Relaxed structures from a DFT study of interstitial Ga at the perfect 60° dislocation in Si (Fd-3m)

They can include metastable forms and reference structures, such as a clean host or a free molecule. Learned potentials proposed many of the starting structures, and made any amorphous part.

The defect in the dipole's cell (GaSi576, net moment 1 μB), relaxed in r2SCAN:
577
Lattice="18.2425 -18.9558 -1.0481 21.6862 18.9558 0.6063 0 0 15.3992" pbc="T T T"
Si 23.837 -0.414 -0.158
Si 17.619 -2.764 -0.055
Si 25.978 0.456 -0.123
Si 19.836 -16.2 0.006
Si 22.116 -15.397 0.021
Si 15.47 -3.602 0.01
Si 22.095 -3.564 -0.021
Si 24.305 -2.75 0.007
Si 15.493 -15.435 0.055
Si 15.646 -13.085 0.128
Si 22.281 -13.031 0.071
Si 17.852 -12.251 0.085
Si 24.552 -12.267 0.114
Si 17.893 -9.892 0.106
Si 24.595 -9.874 0.114
Si 20.103 -9.086 0.084
Si 13.495 -6.84 0.144
Si 20.046 -6.724 0.055
Si 26.838 -6.65 0.134
Si 15.637 -5.955 0.088
Si 22.257 -5.928 0.057
Si 11.291 -3.184 0.143
Si 13.54 -9.16 0.172
Si 26.85 -9.075 0.175
Si 29.088 -5.761 0.201
Si 29.082 -3.301 0.173
Si 11.34 -9.894 0.337
Si 10.886 -0.935 0.331
Si 31.524 -2.633 0.359
Si 9.123 -6.149 0.477
Si 38.809 -0.432 0.51
Si 32.193 -0.319 0.451
Si 34.491 0.403 0.503
Si 6.907 -6.79 0.596
Si 9.136 -3.862 0.586
Si 34.955 2.732 0.714
Si 4.979 -2.744 0.752
Si 30.809 3.816 0.908
Si 33.032 6.753 0.875
Si 5.429 -0.409 0.966
Si 7.704 0.311 1.037
Si 1.15 0.416 0.97
Si 30.814 6.109 0.998
Si 8.4 2.62 1.134
Si 28.597 9.858 1.129
Si 28.674 3.069 1.311
Si 10.838 3.289 1.345
Si 10.84 5.743 1.3
Si 26.463 6.758 1.277
Si 13.084 9.06 1.321
Si 26.41 9.091 1.273
Si 24.295 13.066 1.341
Si 17.672 5.91 1.435
Si 24.3 5.929 1.386
Si 13.09 6.634 1.364
Si 19.884 6.707 1.43
Si 19.832 9.07 1.399
Si 15.338 9.86 1.377
Si 22.043 9.876 1.371
Si 22.089 12.235 1.391
Si 15.385 12.254 1.375
Si 17.658 13.015 1.413
Si 24.447 15.419 1.414
Si 15.617 2.723 1.5
Si 22.305 2.743 1.541
Si 17.825 3.545 1.519
Si 24.455 3.579 1.479
Si 17.829 15.381 1.462
Si 20.11 16.186 1.473
Si 13.968 -0.461 1.679
Si 20.529 -0.418 1.734
Si 16.107 0.386 1.67
Si 22.706 0.401 1.748
Si 29.073 0.812 1.706
Si 18.768 -15.399 1.94
Si 18.748 -3.571 1.887
Si 14.37 -2.811 1.929
Si 20.931 -2.764 1.881
Si 27.103 -0.341 1.893
Si 16.533 -16.243 1.96
Si 18.939 -13.04 1.999
Si 21.174 -12.237 1.997
Si 21.221 -9.871 2.009
Si 16.8 -9.099 2.036
Si 23.457 -9.084 2.029
Si 16.735 -6.747 2.014
Si 23.412 -6.706 1.995
Si 18.919 -5.93 1.972
Si 25.646 -5.896 2.038
Si 12.358 -3.912 2.047
Si 25.525 -3.517 1.968
Si 27.765 -2.64 2.048
Si 14.593 -12.264 2.065
Si 14.617 -9.928 2.093
Si 27.974 -9.921 2.118
Si 30.226 -6.62 2.149
Si 12.432 -6.194 2.121
Si 32.513 -5.881 2.247
Si 10.238 -9.17 2.299
Si 32.641 -3.493 2.289
Si 34.985 -2.765 2.346
Si 10.226 -6.868 2.363
Si 35.504 -0.438 2.426
Si 37.773 0.379 2.444
Si 31.305 0.69 2.399
Si 5.859 -5.966 2.544
Si 8.117 -2.954 2.545
Si 5.928 -3.637 2.643
Si 33.998 3.615 2.672
Si 10.839 -0.902 2.776
Si 31.796 2.95 2.781
Si 34.075 5.944 2.772
Si 2.191 -0.397 2.894
Si 4.475 0.41 2.935
Si 8.561 -0.671 2.957
Si 4.959 2.745 2.993
Si 29.718 6.821 2.967
Si 29.698 9.126 3.027
Si 7.301 3.468 3.061
Si 7.423 5.858 3.096
Si 27.552 6.035 3.212
Si 9.709 6.6 3.202
Si 11.96 9.902 3.228
Si 25.316 9.91 3.195
Si 25.343 12.244 3.242
Si 12.145 2.623 3.325
Si 27.639 3.708 3.319
Si 14.281 5.875 3.31
Si 16.515 6.69 3.347
Si 23.192 6.725 3.31
Si 16.477 9.069 3.311
Si 23.136 9.079 3.286
Si 18.715 9.856 3.324
Si 18.766 12.223 3.334
Si 21.004 13.027 3.326
Si 25.548 2.787 3.425
Si 14.39 3.492 3.388
Si 21.171 3.556 3.447
Si 21.007 5.914 3.359
Si 21.181 15.387 3.386
Si 23.421 16.224 3.365
Si 12.681 0.303 3.506
Si 18.988 2.746 3.465
Si 17.216 -0.425 3.637
Si 19.38 0.4 3.633
Si 23.86 -0.407 3.722
Si 22.095 -3.563 3.829
Si 17.629 -2.768 3.803
Si 26.005 0.471 3.774
Si 19.834 -16.198 3.855
Si 15.497 -15.435 3.901
Si 22.111 -15.391 3.869
Si 22.279 -13.027 3.92
Si 17.854 -12.253 3.934
Si 20.103 -9.087 3.933
Si 20.045 -6.723 3.903
Si 15.638 -5.958 3.944
Si 22.256 -5.928 3.907
Si 15.482 -3.604 3.856
Si 11.214 -3.003 3.856
Si 24.307 -2.749 3.861
Si 15.647 -13.081 3.97
Si 24.55 -12.264 3.962
Si 17.893 -9.893 3.955
Si 24.594 -9.873 3.962
Si 26.849 -9.077 4.025
Si 13.51 -6.875 4.049
Si 26.838 -6.653 3.984
Si 29.09 -5.768 4.049
Si 29.084 -3.32 4.016
Si 13.548 -9.185 4.051
Si 11.342 -9.907 4.192
Si 31.521 -2.657 4.21
Si 9.132 -6.099 4.315
Si 32.171 -0.347 4.29
Si 6.918 -6.757 4.438
Si 9.128 -3.8 4.41
Si 38.809 -0.436 4.359
Si 34.477 0.397 4.353
Si 5.005 -2.746 4.616
Si 34.96 2.728 4.564
Si 33.027 6.741 4.731
Si 1.132 0.42 4.811
Si 30.814 3.79 4.77
Si 5.531 -0.421 4.856
Si 30.811 6.087 4.854
Si 7.874 0.29 4.974
Si 8.432 2.626 4.995
Si 28.599 9.89 4.974
Si 26.424 6.852 5.103
Si 26.394 9.163 5.108
Si 10.854 3.297 5.204
Si 10.846 5.748 5.155
Si 24.292 5.945 5.234
Si 13.095 6.636 5.216
Si 13.086 9.061 5.173
Si 19.832 9.07 5.248
Si 15.34 9.859 5.228
Si 22.044 9.877 5.218
Si 22.091 12.237 5.241
Si 15.388 12.25 5.228
Si 24.302 13.06 5.191
Si 15.605 2.724 5.347
Si 28.725 2.967 5.266
Si 24.439 3.592 5.331
Si 17.669 5.908 5.285
Si 19.882 6.706 5.279
Si 17.659 13.011 5.262
Si 17.832 15.375 5.312
Si 24.463 15.416 5.271
Si 20.109 16.183 5.32
Si 22.293 2.753 5.388
Si 17.82 3.54 5.368
Si 13.836 -0.504 5.501
Si 16.002 0.376 5.503
Si 20.526 -0.418 5.58
Si 22.681 0.41 5.586
Si 18.753 -3.574 5.742
Si 20.934 -2.763 5.733
Si 27.233 -0.33 5.718
Si 16.537 -16.239 5.81
Si 18.772 -15.401 5.793
Si 21.175 -12.238 5.849
Si 23.414 -6.706 5.846
Si 18.926 -5.932 5.824
Si 12.286 -3.74 5.811
Si 25.533 -3.512 5.816
Si 14.372 -2.812 5.767
Si 18.939 -13.042 5.851
Si 14.608 -12.279 5.919
Si 21.22 -9.871 5.86
Si 16.805 -9.097 5.887
Si 23.458 -9.084 5.879
Si 16.744 -6.743 5.865
Si 12.385 -6.065 5.938
Si 25.648 -5.894 5.888
Si 27.78 -2.646 5.887
Si 14.634 -9.953 5.953
Si 27.974 -9.918 5.969
Si 30.228 -6.618 6.001
Si 10.243 -9.145 6.139
Si 32.517 -5.883 6.101
Si 32.648 -3.498 6.14
Si 10.219 -6.842 6.202
Si 34.991 -2.766 6.195
Si 31.388 0.652 6.24
Si 35.514 -0.439 6.267
Si 37.784 0.38 6.294
Si 5.875 -5.954 6.4
Si 8.178 -2.95 6.419
Si 29.099 0.879 6.373
Si 5.973 -3.623 6.508
Si 34.023 3.619 6.528
Si 31.834 2.936 6.626
Si 34.087 5.946 6.623
Si 2.169 -0.398 6.722
Si 4.433 0.42 6.743
Si 4.956 2.749 6.834
Si 29.713 6.853 6.802
Si 8.764 -0.725 6.915
Si 7.3 3.482 6.901
Si 7.421 5.868 6.941
Si 29.702 9.153 6.867
Si 27.507 6.173 7.025
Si 27.576 3.889 7.067
Si 9.708 6.606 7.051
Si 23.136 9.09 7.137
Si 11.961 9.904 7.08
Si 25.317 9.923 7.06
Si 25.353 12.257 7.101
Si 12.148 2.593 7.185
Si 14.388 3.483 7.243
Si 14.28 5.869 7.163
Si 21.006 5.918 7.21
Si 16.513 6.686 7.198
Si 23.189 6.738 7.159
Si 16.476 9.066 7.162
Si 18.714 9.853 7.174
Si 18.765 12.22 7.185
Si 21.002 13.023 7.176
Si 21.175 15.383 7.234
Si 23.41 16.22 7.208
Si 18.985 2.748 7.315
Si 25.561 2.799 7.251
Si 21.167 3.559 7.298
Si 12.748 0.278 7.431
Si 17.203 -0.421 7.456
Si 23.822 -0.4 7.539
Si 19.375 0.401 7.468
Si 25.961 0.453 7.544
Si 17.619 -2.762 7.646
Si 19.84 -16.202 7.708
Si 22.118 -15.398 7.722
Si 15.471 -3.599 7.711
Si 22.102 -3.558 7.678
Si 24.31 -2.737 7.703
Si 15.509 -15.435 7.759
Si 15.653 -13.084 7.829
Si 22.283 -13.031 7.772
Si 24.553 -12.267 7.815
Si 17.856 -12.25 7.786
Si 17.896 -9.891 7.806
Si 24.597 -9.873 7.814
Si 20.105 -9.084 7.784
Si 13.498 -6.834 7.843
Si 20.048 -6.721 7.755
Si 26.843 -6.647 7.834
Si 15.639 -5.951 7.788
Si 22.259 -5.923 7.757
Si 11.293 -3.179 7.843
Si 13.546 -9.151 7.871
Si 26.851 -9.073 7.875
Si 29.094 -5.757 7.901
Si 29.098 -3.302 7.862
Si 11.346 -9.88 8.035
Si 10.886 -0.931 8.032
Si 31.542 -2.635 8.056
Si 32.255 -0.332 8.148
Si 9.124 -6.14 8.177
Si 38.822 -0.435 8.214
Si 34.53 0.392 8.215
Si 6.908 -6.777 8.296
Si 9.137 -3.855 8.286
Si 34.98 2.725 8.415
Si 4.979 -2.746 8.453
Si 30.815 3.85 8.575
Si 33.038 6.771 8.569
Si 5.427 -0.41 8.666
Si 7.702 0.31 8.736
Si 1.159 0.412 8.672
Si 30.822 6.136 8.684
Si 29.065 0.922 8.821
Si 8.399 2.619 8.834
Si 28.594 9.875 8.827
Si 28.653 3.175 8.961
Si 10.838 3.289 9.045
Si 10.84 5.743 9.001
Si 26.42 6.85 8.982
Si 13.085 9.059 9.023
Si 26.388 9.16 8.979
Si 24.296 13.062 9.045
Si 17.672 5.913 9.136
Si 24.287 5.949 9.082
Si 13.091 6.634 9.066
Si 19.884 6.709 9.131
Si 19.833 9.072 9.1
Si 15.34 9.857 9.08
Si 22.044 9.878 9.072
Si 15.389 12.249 9.081
Si 22.089 12.237 9.092
Si 17.661 13.011 9.115
Si 24.447 15.416 9.115
Si 15.617 2.725 9.201
Si 22.297 2.753 9.237
Si 17.824 3.547 9.22
Si 24.442 3.597 9.158
Si 17.834 15.376 9.165
Si 20.115 16.183 9.174
Si 13.967 -0.458 9.382
Si 20.524 -0.413 9.436
Si 16.105 0.388 9.374
Si 22.697 0.412 9.439
Si 27.213 -0.279 9.488
Si 18.775 -15.397 9.643
Si 18.75 -3.568 9.587
Si 14.371 -2.808 9.63
Si 20.934 -2.759 9.579
Si 16.543 -16.242 9.666
Si 18.943 -13.038 9.7
Si 21.178 -12.233 9.698
Si 21.225 -9.866 9.709
Si 16.8 -9.098 9.736
Si 23.462 -9.075 9.728
Si 16.737 -6.745 9.714
Si 23.422 -6.695 9.693
Si 18.92 -5.928 9.672
Si 25.656 -5.877 9.734
Si 12.359 -3.907 9.747
Si 25.547 -3.49 9.659
Si 27.79 -2.6 9.726
Si 14.592 -12.264 9.761
Si 14.617 -9.927 9.792
Si 27.975 -9.92 9.818
Si 12.435 -6.189 9.821
Si 30.227 -6.616 9.85
Si 10.242 -9.158 9.997
Si 32.515 -5.88 9.953
Si 32.643 -3.493 9.989
Si 34.989 -2.767 10.047
Si 31.186 0.711 9.962
Si 10.229 -6.859 10.062
Si 35.533 -0.444 10.128
Si 5.859 -5.964 10.248
Si 8.116 -2.953 10.247
Si 37.791 0.378 10.151
Si 5.928 -3.636 10.346
Si 31.786 2.939 10.433
Si 33.99 3.61 10.353
Si 10.838 -0.901 10.477
Si 34.072 5.941 10.462
Si 2.194 -0.4 10.6
Si 4.476 0.409 10.637
Si 8.56 -0.67 10.658
Si 4.96 2.745 10.695
Si 29.722 6.847 10.651
Si 29.701 9.146 10.722
Si 7.302 3.468 10.762
Si 7.424 5.859 10.796
Si 27.612 3.824 10.93
Si 27.534 6.124 10.884
Si 9.709 6.6 10.902
Si 11.96 9.905 10.93
Si 25.312 9.921 10.923
Si 12.144 2.623 11.026
Si 14.282 5.875 11.011
Si 16.516 6.689 11.049
Si 23.188 6.73 11.014
Si 16.478 9.068 11.014
Si 23.134 9.083 10.991
Si 18.716 9.855 11.027
Si 18.768 12.222 11.038
Si 25.341 12.252 10.957
Si 21.006 13.025 11.03
Si 25.551 2.837 11.1
Si 14.39 3.493 11.09
Si 21.17 3.558 11.148
Si 21.005 5.916 11.063
Si 21.182 15.385 11.09
Si 23.423 16.22 11.07
Si 12.68 0.303 11.207
Si 18.988 2.748 11.167
Si 17.218 -0.424 11.34
Si 19.382 0.402 11.337
Si 23.893 -0.387 11.392
Si 26.043 0.523 11.367
Si 22.106 -3.55 11.526
Si 17.63 -2.767 11.502
Si 19.837 -16.197 11.558
Si 15.491 -15.431 11.598
Si 22.113 -15.389 11.57
Si 22.281 -13.025 11.621
Si 17.854 -12.25 11.633
Si 20.106 -9.081 11.632
Si 20.05 -6.717 11.601
Si 15.639 -5.958 11.643
Si 22.263 -5.918 11.604
Si 15.483 -3.604 11.555
Si 11.213 -3.002 11.557
Si 24.322 -2.732 11.551
Si 15.646 -13.078 11.667
Si 24.551 -12.262 11.661
Si 17.895 -9.89 11.654
Si 24.596 -9.87 11.661
Si 13.548 -9.185 11.749
Si 26.85 -9.072 11.723
Si 13.511 -6.875 11.748
Si 26.84 -6.646 11.68
Si 29.087 -5.754 11.747
Si 29.083 -3.298 11.703
Si 11.341 -9.906 11.888
Si 31.506 -2.634 11.898
Si 32.128 -0.307 11.879
Si 9.132 -6.1 12.017
Si 34.461 0.407 12.023
Si 6.918 -6.76 12.142
Si 9.128 -3.801 12.112
Si 38.813 -0.437 12.067
Si 34.951 2.733 12.25
Si 5.005 -2.746 12.319
Si 29.196 0.663 12.358
Si 30.81 3.807 12.413
Si 33.028 6.741 12.42
Si 1.134 0.421 12.517
Si 30.808 6.1 12.537
Si 5.532 -0.422 12.559
Si 7.875 0.289 12.676
Si 8.433 2.626 12.695
Si 28.601 9.886 12.678
Si 28.708 2.956 12.769
Si 26.439 6.83 12.829
Si 26.401 9.148 12.829
Si 10.853 3.297 12.904
Si 10.846 5.748 12.855
Si 24.296 5.946 12.936
Si 13.094 6.636 12.916
Si 13.085 9.062 12.873
Si 15.339 9.859 12.931
Si 22.044 9.875 12.924
Si 22.091 12.235 12.945
Si 15.387 12.251 12.931
Si 24.302 13.06 12.905
Si 15.606 2.722 13.048
Si 24.442 3.594 13.026
Si 17.669 5.906 12.987
Si 19.883 6.704 12.984
Si 19.833 9.068 12.952
Si 17.658 13.011 12.965
Si 17.83 15.375 13.015
Si 24.464 15.416 12.979
Si 20.108 16.182 13.023
Si 22.297 2.753 13.087
Si 17.821 3.538 13.07
Si 13.835 -0.507 13.201
Si 16.001 0.374 13.205
Si 20.548 -0.415 13.275
Si 22.714 0.412 13.276
Si 18.755 -3.573 13.44
Si 20.938 -2.762 13.43
Si 27.199 -0.323 13.379
Si 16.528 -16.237 13.508
Si 18.766 -15.399 13.492
Si 18.937 -13.04 13.55
Si 21.175 -12.236 13.548
Si 23.415 -6.701 13.544
Si 18.927 -5.931 13.523
Si 12.284 -3.745 13.51
Si 25.529 -3.506 13.515
Si 14.37 -2.816 13.467
Si 14.601 -12.282 13.616
Si 21.221 -9.869 13.559
Si 16.803 -9.099 13.586
Si 23.459 -9.081 13.578
Si 16.744 -6.744 13.564
Si 12.382 -6.071 13.637
Si 25.651 -5.89 13.585
Si 27.778 -2.64 13.586
Si 14.631 -9.955 13.651
Si 27.974 -9.916 13.667
Si 30.225 -6.61 13.696
Si 10.239 -9.159 13.839
Si 32.511 -5.869 13.796
Si 32.636 -3.476 13.831
Si 10.216 -6.854 13.902
Si 34.982 -2.759 13.893
Si 31.392 0.71 13.871
Si 35.482 -0.429 13.954
Si 37.764 0.383 13.99
Si 5.876 -5.959 14.103
Si 8.178 -2.952 14.121
Si 5.973 -3.627 14.21
Si 34.002 3.616 14.214
Si 31.788 2.98 14.311
Si 34.077 5.943 14.318
Si 2.17 -0.395 14.425
Si 4.434 0.422 14.445
Si 4.958 2.751 14.535
Si 29.721 6.826 14.502
Si 8.764 -0.727 14.616
Si 7.301 3.483 14.601
Si 7.422 5.869 14.641
Si 29.699 9.131 14.569
Si 27.636 3.713 14.738
Si 27.551 6.039 14.71
Ga 29.131 0.539 14.79
Si 9.708 6.607 14.75
Si 23.14 9.082 14.841
Si 11.959 9.909 14.779
Si 25.326 9.905 14.776
Si 25.358 12.244 14.809
Si 12.148 2.591 14.884
Si 14.387 3.482 14.942
Si 14.278 5.867 14.863
Si 21.011 5.913 14.913
Si 16.512 6.685 14.899
Si 23.196 6.729 14.866
Si 16.475 9.064 14.862
Si 18.712 9.853 14.875
Si 18.764 12.22 14.886
Si 21.001 13.023 14.878
Si 21.173 15.382 14.935
Si 23.407 16.225 14.91
Si 18.99 2.745 15.016
Si 25.551 2.785 14.954
Si 21.174 3.554 15.002
Si 12.746 0.276 15.13
Si 17.21 -0.423 15.153
Si 19.386 0.398 15.164
